Calculated properties

Ir₃RuCa₂Si₄ (P4̄m2), neutral native ruthenium interstitial, 40-atom supercell, elemental reference states by PBEsol (remark: doubtful) -> defect formation energy 2.96 eV
Cu₁₁NiPt₄ (Fmmm), neutral vacancy on the copper sublattice (site 3 of 5), 32-atom supercell, elemental reference states by r²SCAN+SOC (remark: doubtful: it includes the strain energy of another functional's geometry) -> defect formation energy 1.27 eV
La₄As₃Se (P2/c), neutral arsenic antisite on the selenium site, 32-atom supercell, elemental reference states by r²SCAN -> defect formation energy 1.08 eV
TlRuOCl₄, neutral vacancy on the chlorine sublattice in a sheet, 28-atom supercell, elemental reference states by r²SCAN+SOC -> defect formation energy 1.40 eV
CoC₄N₂H₈O₄ (C2/m), neutral vacancy on the carbon sublattice (3-fold site), 38-atom supercell, elemental reference states by HSE06+D3(BJ) (remark: doubtful: it includes the strain energy of another functional's geometry) -> defect formation energy 4.84 eV
ZnAu₂Pd₉ (P4/mmm), neutral interstitial nitrogen, 24-atom supercell, elemental reference states by PBEsol -> defect formation energy 1.20 eV
GaBa₃O₅ (I4/mcm), neutral vacancy on the barium sublattice (8-fold site), 36-atom supercell, elemental reference states by PBEsol -> defect formation energy 8.53 eV
PdPt₅Se₁₂ (C2/m), neutral native platinum interstitial, 36-atom supercell, elemental reference states by SevenNet-0 (machine-learned potential) (remark: doubtful: it includes the strain energy of another functional's geometry) -> defect formation energy -0.24 eV
Sn₂GaY₆ (P6̄2m), neutral vacancy on the tin sublattice, 27-atom supercell, elemental reference states by SOGGA11 (remark: doubtful: it includes the strain energy of another functional's geometry) -> defect formation energy 3.25 eV
In3Se2S (P3m1), neutral In-on-Se antisite (site 4 of 4), 48-atom cell, from the pure elements by rVV10 (remark: doubtful) -> defect formation energy 2.31 eV
Cu₂Pd₅Sb (Fmmm), neutral vacancy on the palladium sublattice (site 1 of 3), 32-atom supercell, elemental reference states by SevenNet-l3i5 (machine-learned potential) -> defect formation energy 1.18 eV
B6PAs3Sb2 (P3m1), neutral O interstitial, 48-atom cell, from the pure elements by SCAN+rVV10 (remark: doubtful: it includes the strain energy of another functional's geometry) -> defect formation energy -2.30 eV
AlAuCaSr (Amm2), neutral native calcium interstitial, 24-atom supercell, elemental reference states by r²SCAN (remark: doubtful) -> defect formation energy 1.64 eV
Al₂Ga₅P₇ (Cm), neutral phosphorus antisite on the aluminum site (site 1 of 2), 42-atom supercell, elemental reference states by vdW-DF3-opt1 (remark: doubtful: it includes the strain energy of another functional's geometry) -> defect formation energy 3.18 eV
In₃As₂Sb (Pmm2), neutral vacancy on the indium sublattice (site 3 of 4), 24-atom supercell, elemental reference states by vdW-DF3-opt1 (remark: doubtful: it includes the strain energy of another functional's geometry) -> defect formation energy 2.28 eV
Ca₄Sb₂S (I4̄2d), neutral vacancy on the calcium sublattice, 28-atom supercell, elemental reference states by MS1 (remark: doubtful: it includes the strain energy of another functional's geometry) -> defect formation energy 2.91 eV
Ru₃Ba₂O₁₀ (P1̄), neutral interstitial hydrogen, 30-atom supercell, elemental reference states by SevenNet-l3i5 (machine-learned potential) -> defect formation energy -1.78 eV
ordered InGa₀.₅Al₀.₅O₃ (P1), neutral vacancy on the oxygen sublattice (site 2 of 6), 30-atom supercell, elemental reference states by MACE-MPA-0 (machine-learned potential) -> defect formation energy 4.40 eV
Ta2MoRh9 (P4/mmm), neutral Ta vacancy, 48-atom cell, from the pure elements by SevenNet-l3i5 (machine-learned potential) -> defect formation energy 2.59 eV
Y3Zr3TaN8 (R-3m), neutral Zr vacancy, 30-atom cell, from the pure elements by HSE06 (remark: doubtful: it includes the strain energy of another functional's geometry) -> defect formation energy 6.71 eV
ordered In₀.₅Ga₀.₅As (Pmm2), neutral arsenic antisite on the gallium site (site 1 of 2), 24-atom supercell, elemental reference states by r²SCAN+D3(BJ)-ATM -> defect formation energy 2.26 eV
InLa₄Cl₅ (P1̄), neutral vacancy on the lanthanum sublattice (next to 4 Cl and 2 In), 30-atom supercell, elemental reference states by HSE06 (remark: doubtful: it includes the strain energy of another functional's geometry) -> defect formation energy 1.02 eV
Y2PtSi (Amm2), neutral Si vacancy, 24-atom cell, from the pure elements by r²SCAN+SOC -> defect formation energy 1.85 eV
BiTi₃ (C2), neutral native titanium interstitial, 32-atom host supercell, Ti-rich regime by HSE06 (remark: doubtful: it includes the strain energy of another functional's geometry) -> defect formation energy 1.86 eV
CuCo₂Ru (P4/mmm), neutral vacancy on the ruthenium sublattice, 32-atom supercell, elemental reference states by MS0 (remark: doubtful: it includes the strain energy of another functional's geometry) -> defect formation energy 1.93 eV
ordered MoS₀.₅SeTe₀.₅ (Pmn2₁), neutral vacancy on the tellurium sublattice, 24-atom supercell, elemental reference states by optB88-vdW (remark: doubtful: it includes the strain energy of another functional's geometry) -> defect formation energy 1.88 eV
In5GaP6 (Cm), neutral In vacancy (site 3 of 5), 36-atom cell, from the pure elements by r²SCAN -> defect formation energy 4.87 eV
cubic strontium titanate, neutral vacancy on the oxygen sublattice, 40-atom supercell, elemental reference states by r²SCAN+D3(BJ)-ATM (remark: doubtful) -> defect formation energy 6.03 eV
Hg₂CdS₃ (Cm), neutral mercury antisite on the sulfur site (next to 1 Cd and 3 Hg), 30-atom supercell, elemental reference states by HSE06 (remark: doubtful: it includes the strain energy of another functional's geometry) -> defect formation energy 3.29 eV
Au₃Zr (Pmmn), neutral native gold interstitial, 32-atom host supercell, Zr-rich regime by PBEsol -> defect formation energy 4.95 eV
AlGa₆YN₈ (P4̄2m), neutral aluminum antisite on the gallium site (site 2 of 3), 32-atom supercell, elemental reference states by WC (remark: doubtful: it includes the strain energy of another functional's geometry) -> defect formation energy -1.75 eV
WTiK₂N₄ (I4̄), neutral interstitial copper, 40-atom supercell, elemental reference states by r²SCAN+D3(BJ)-ATM (remark: doubtful: it includes the strain energy of another functional's geometry) -> defect formation energy 2.69 eV